Computed values

According to rev-vdW-DF2, CCN(ads) on Rh(211) (remark: this method missed its lab check) has a formation energy relative to CH4(g), NH3(g) and H2(g) of 3.23 eV.

At the optB88-vdW//rev-vdW-DF2 level, Ru(CH2C(CH)CH2) adsorbed on Al-terminated RuAl(100) (remark: the same calculation in rev-vdW-DF2 missed its lab check) shows an energy of formation from Ru(s), CH4(g) and H2(g) of 4.72 eV.

At the HISS level, oxygen vacancy (V_O) close to the interface between amorphous ZrO2 and amorphous Al2O3 (with the Fermi level at the a-ZrO2 VBM and O2 molecules as reference state, 1.1 Å into a-Al2O3 from interface 2, bonds to 2 aluminum and 1 zirconium) (remark: one site in one model; a lower structure may be missing; not checked against measurements) shows a defect formation energy in charge state +2 of -2.65 eV.

According to optB88-vdW//rev-vdW-DF2, CH3C(CH3)CH3 adsorbed on the Hf/N termination of HfN(100) (remark: the same calculation in rev-vdW-DF2 missed its lab check; the program warned about an electronic state) has an E_form using CH4 gas and H2 gas as references of 1.54 eV.

At the r2SCAN meta-GGA level, Cl on O's site in amorphous In-Ga-Zn oxide (In:Ga:Zn = 1:1:2) (mean over sites, Fermi level at the conduction band minimum, against ½Cl2 and ½O2) (remark: a learned potential made the glass; not checked against measurements) shows a formation energy in charge state +1 of 1.32 eV.

According to r²SCAN+rVV10//rev-vdW-DF2, cyclo[CH2CH2CH2CH2CH]/Al3Ta(110) adsorption system (Al-terminated surface) (remark: the same calculation in rev-vdW-DF2 missed its lab check) has an E_form using CH4 gas and H2 gas as references of 4.13 eV.

At the HSE06 (relaxed in HSE06) level, fluorine interstitial (F_i) in amorphous In-Zn oxide with In:Zn = 2:1 (site occupied as fluoride at defect charge -1, F shared by two In cations 2.15 and 2.29 Å away, electron chemical potential at the CBM, ½F2 reference state) (remark: a learned potential made the glass; not checked against measurements; one site in one model) shows a formation energy in charge state -1 of -3.23 eV.

According to HISS, H_i near the a-SiO2/a-InGaZnO4 interface (1.5 Å from interface 1 on the amorphous SiO2 side, bonded to 1 O when charged +1 and to 1 In + 1 Zn when charged -1, E_F at the valence-band top of amorphous InGaZnO4, relative to molecular H2) (remark: one site in one model; not converged with the cell's size; its depth differs with its charge; not checked against measurements) has a defect formation energy in charge state -1 of 5.18 eV.

According to rev-vdW-DF2, NHN(ads) on Ir(211) (remark: this method missed its lab check) has an E_form using NH3 gas and H2 gas as references of 0.88 eV.

According to optB88-vdW//rev-vdW-DF2, CH3CH(CH3)NC(CH3)N adsorbed on Al-terminated θ-CuAl2(001) (remark: the same calculation in rev-vdW-DF2 missed its lab check) has a formation energy relative to CH4(g), NH3(g) and H2(g) of 2.24 eV.

At the rev-vdW-DF2 level, SiOH(ads) on Ru(10-11) (remark: this method missed its lab check) shows a formation energy relative to H2O(g), SiH4(g) and H2(g) of -3.28 eV.

According to HISS, the N2 interstitial in amorphous In-Zn oxide with a cation ratio of In:Zn = 1:5 (average over void-adjacent sites, E_F = E_C, referenced to gas-phase N2) (remark: a learned potential made the glass; not checked against measurements; without dispersion) has a formation energy in charge state 0 of 1.76 eV.

At the r²SCAN+rVV10//rev-vdW-DF2 level, CH3NC(CH3)NCH adsorbed on the Al/Co termination of CoAl(110) (remark: the same calculation in rev-vdW-DF2 missed its lab check; the slab's lower magnetic state isn't used) shows a formation energy relative to CH4(g), NH3(g) and H2(g) of 3.96 eV.

According to optB88-vdW//rev-vdW-DF2, Ti(cyclo[CCHCHCHCH])Cl3 adsorbed on Si-terminated C49-TiSi2(021) (axes a < c < b) (remark: the same calculation in rev-vdW-DF2 missed its lab check) has a formation energy ΔE_f with respect to solid titanium and gaseous CH4, HCl and H2 of -0.08 eV.

According to HSE06 (relaxed in HSE06), interstitial O in amorphous In-Ga oxide (In:Ga = 2:1) (at a site where it rests at charge 0 as a peroxide ion, with O bonded to In at 2.14 Å, In at 2.15 Å, and O bonded to In at 2.27 Å, In at 2.28 Å, In at 2.63 Å, Fermi level at the conduction band minimum, against ½O2) (remark: a learned potential made the glass; not checked against measurements, and a related check on crystals missed; one site in one model; a lower form of another sort isn't counted) has a formation energy in charge state -1 of 0.73 eV.

According to r2SCAN meta-GGA, a-InGaZnO (In:Ga:Zn = 1:3:6) with one O atom replaced by Cl (O site, bond lengths before defect formation: 1.83 Å to Ga, 2.04 Å to Zn, 2.13 Å to In, ε_F at CBM, vs. ½Cl2 and ½O2) (remark: a learned potential made the glass; not checked against measurements; one site in one model) has a formation energy in charge state +1 of 1.01 eV.

At the rev-vdW-DF2 level, surface-bound MoO2(acac) on Mo(321) (acac: acetylacetonate) (remark: this method missed its lab check) shows a formation energy ΔE_f with respect to solid molybdenum and gaseous CH4, H2O and H2 of -0.70 eV.

According to HSE06 (relaxed in HSE06), a-InGaZnO (In:Ga:Zn = 1:2:1) with one O atom replaced by N (O site, d(Ga–O) = 1.88, 1.93, 1.98 Å in the defect-free cell, E_F = E_CBM, chemical potentials from ½N2 and ½O2) (remark: a learned potential made the glass; not checked against measurements, and a related check on crystals missed; one site in one model) has a formation energy in charge state +1 of 5.34 eV and a formation energy in charge state 0 of 4.68 eV.

According to HSE06 hybrid DFT, one H2O inserted into the amorphous Ga2O3 network as either an intact molecule or a pair of hydroxyls (at a site beside a void where it rests at charge 0 as two hydroxyls, with O bonded to Ga at 1.90 Å, Ga at 1.92 Å, and O bonded to Ga at 1.87 Å, Ga at 2.25 Å, Fermi level at the conduction band minimum, against water vapour) (remark: a learned potential made the glass; not checked against measurements, and a related check on crystals missed; without dispersion; one site in one model) has a formation energy in charge state 0 of -1.10 eV.

At the r2SCAN meta-GGA level, interstitial O in amorphous InGaZnO4 of low density (5.53 g/cm³) (at a site where it rests at charge 0 as a peroxide ion, with O bonded to Zn at 1.98 Å, In at 2.17 Å, and O bonded to Ga at 1.99 Å, Zn at 2.05 Å, In at 2.57 Å, Fermi level at the conduction band minimum, against ½O2) (remark: a learned potential made the glass; not checked against measurements, and a related check on crystals missed; one site in one model) shows a formation energy in charge state 0 of 0.81 eV and a formation energy in charge state -2 of -0.62 eV.

At the DD-PBE0 level, self-trapped holes (peroxide, charge state +2) in amorphous Ga-Zn-O (Ga:Zn = 1:1) (on atoms within a few Å of an O site at the top of the valence band, originally bonded to Zn at 1.91 Å, Zn at 1.99 Å, Zn at 2.02 Å, Zn at 2.05 Å, Fermi level at the conduction band minimum, against the perfect film) (remark: a learned potential made the glass; not checked against measurements, and a related check on crystals missed; one site in one model) shows a formation energy in charge state +2 of 5.97 eV.

According to r²SCAN+rVV10//rev-vdW-DF2, PH adsorbed on Cu(111) (remark: the same calculation in rev-vdW-DF2 missed its lab check) has an E_form using PH3 gas and H2 gas as references of -0.88 eV.

At the HSE06 hybrid DFT level, one added water molecule (whole or as two hydroxyls) in amorphous In-Ga-Zn oxide (In:Ga:Zn = 2:1:2) (at a site beside a void where it rests at charge 0 as two hydroxyls, with O bonded to In at 2.11 Å, In at 2.22 Å, and O bonded to Ga at 1.85 Å, In at 2.16 Å, Fermi level at the conduction band minimum, against water vapour) (remark: a learned potential made the glass; not checked against measurements, and a related check on crystals missed; without dispersion; one site in one model) shows a formation energy in charge state 0 of -0.80 eV.

According to RPBE//rev-vdW-DF2, Ti(HI)NI3 adsorbed on the N/Ti termination of TiN(100) (remark: the same calculation in rev-vdW-DF2 missed its lab check) has a formation energy ΔE_f with respect to solid titanium and gaseous HI, NH3 and H2 of -4.61 eV.

At the r2SCAN meta-GGA level, interstitial O in amorphous In-Ga oxide (In:Ga = 1:2) (at a site where it rests at charge 0 as a peroxide ion, with O bonded to Ga at 2.01 Å, Ga at 2.10 Å, In at 2.45 Å, and O bonded to Ga at 1.94 Å, In at 2.33 Å, Fermi level at the conduction band minimum, against ½O2) (remark: a learned potential made the glass; not checked against measurements, and a related check on crystals missed; one site in one model) shows a formation energy in charge state 0 of 0.73 eV and a formation energy in charge state -2 of -1.26 eV.

At the r²SCAN+rVV10//rev-vdW-DF2 level, the SiI2N(C(CH3)(NCH3))(CH3) fragment on Ni–Si-terminated NiSi (111) (remark: the same calculation in rev-vdW-DF2 missed its lab check; some starts fell apart, so it may be short-lived) shows a formation energy referenced to gas-phase CH4, NH3, SiH4, HI and H2 of 0.22 eV.

According to RPBE//rev-vdW-DF2, CH2CHCHC adsorbed at the Ru/Si-terminated (110) face of CsCl-type RuSi (remark: the same calculation in rev-vdW-DF2 missed its lab check) has an E_form using CH4 gas and H2 gas as references of 5.89 eV.

At the r²SCAN+rVV10//rev-vdW-DF2 level, SiH3SiH2 adsorbed on Si-terminated CoSi2(111) (remark: the same calculation in rev-vdW-DF2 missed its lab check; a bond is so stretched that an adsorbate may be little more than its pieces) shows an E_form using SiH4 gas and H2 gas as references of -1.72 eV.

According to HSE06 hybrid DFT, F interstitial in 1:4:1 (In:Ga:Zn) amorphous In-Ga-Zn oxide (site occupied as fluoride at defect charge -1, F shared by two In cations 2.19 and 2.21 Å away, electron chemical potential at the CBM, ½F2 reference state) (remark: a learned potential made the glass; not checked against measurements; one site in one model) has a formation energy in charge state -1 of -3.73 eV.

At the r²SCAN+rVV10//rev-vdW-DF2 level, CHCHC adsorbed on Co/Si-terminated CoSi(100) precovered with 16.2 Si per nm² (1.17 nm² cell) (remark: the same calculation in rev-vdW-DF2 missed its lab check on clean surfaces; the surface itself rearranges; the layer rearranges into a lower form than its reference; the layer is metastable; the slab's lower magnetic state isn't used) shows an E_form using CH4 gas and H2 gas as references of 3.15 eV and a ΔE_ads relative to the clean surface (positive = weaker adsorption) of -0.87 eV.

According to r²SCAN+rVV10, an O vacancy near the interface of amorphous SiO2 on monolayer MoS2 (2.7 Å into the amorphous SiO2 from interface 1, at a site bonded to 2 Si, Fermi level at the VBM of monolayer MoS2, against O2 molecules) (remark: one site in one model; not converged with the cell's size; not checked against measurements) has a defect formation energy in charge state +2 of 6.19 eV.

According to DD-PBE0, N on O's site in amorphous In-Ga-Zn oxide (In:Ga:Zn = 3:1:1) (at an O site originally bonded to Ga at 2.00 Å, In at 2.19 Å, In at 2.32 Å, In at 2.34 Å, Fermi level at the conduction band minimum, against ½N2 and ½O2) (remark: a learned potential made the glass; not checked against measurements, and a related check on crystals missed; one site in one model) has a formation energy in charge state +1 of 6.06 eV and a formation energy in charge state -1 of 3.82 eV.